Q: What does r²SCAN give for a Ti dopant on a Ga site in beta-gallium sesquioxide [C2/m, no. 12] (octahedrally coordinated Ga site, q = +1)?
A: The Ti–O distance (5th to 6th nearest O atoms) is 2.10 Å and the Ti–O stretching force constant for the 5th to 6th nearest O atoms is 1.2 eV/Å².

Task: estimate the r²SCAN result for a Ti dopant on a Zn site in zinc monoxide (defect charge of +2).
Answer: shortest Ti–O distance around Ti (×4) 1.85 Å and Ti–O bond-stretching force constant (4 nearest O neighbours) 16.3 eV/Å²

Q: What does HSE give for Ti on In's site in bixbyite In2O3 [Ia-3] (C2-symmetric In site, charge +1)?
A: The shortest Ti–O distance around Ti (×2) is 1.93 Å, the Ti–O bond-stretching force constant (2 nearest O neighbours) is 5.2 eV/Å², the 3rd to 4th shortest Ti–O interatomic distance is 1.97 Å, the Ti–O stretching force constant for the 3rd to 4th nearest O atoms is 3.6 eV/Å², the Ti–O distance (5th to 6th nearest O atoms) is 2.15 Å and the Ti–O stretching force constant for the 5th to 6th nearest O atoms is 0.0 eV/Å².

Task: estimate the r²SCAN result for a Ti dopant on a Hf site in monoclinic hafnium(IV) oxide [P2$_{1}$/c, no. 14] (electrically neutral).
Answer: interatomic distance r(Ti–O) to the 4th closest O atom 2.10 Å, Ti–O stretching force constant for the 4th nearest O atom 0.2 eV/Å², interatomic distance r(Ti–O) to the 5th closest O atom 2.12 Å, Ti–O stretching force constant for the 5th nearest O atom 0.4 eV/Å², interatomic distance r(Ti–O) to the 6th closest O atom 2.27 Å and Ti–O stretching force constant for the 6th nearest O atom -2.0 eV/Å²

Q: What does HSE give for a Ti dopant on a Zn site in IGZO [R3m, no. 160] (ordered approximant, net defect charge +2 e) (remark: its small supercell probably lowers the symmetry)?
A: The shortest Ti–O distance around Ti (×3) is 1.85 Å, the Ti–O bond-stretching force constant (3 nearest O neighbours) is 14.2 eV/Å², the interatomic distance r(Ti–O) to the 4th closest O atom is 1.86 Å, the Ti–O stretching force constant for the 4th nearest O atom is 11.3 eV/Å², the interatomic distance r(Ti–O) to the 5th closest O atom is 2.34 Å and the Ti–O stretching force constant for the 5th nearest O atom is -1.7 eV/Å².